Calculations on a single Cr adatom at a close-packed step of Ir(100) with transition-state theory on PBEsol with r²SCAN+rVV10's prefactor (remark: the same calculation in r2SCAN+rVV10 missed its lab check on barriers) yield a single-path rate of terrace migration by hopping at 25 °C of 0.0043 s⁻¹, a single-path rate of terrace migration by hopping at 100 °C of 4.4 s⁻¹, a single-path rate of terrace migration by hopping at 250 °C of 12000 s⁻¹ and a single-path rate of terrace migration by hopping at 400 °C of 980000 s⁻¹.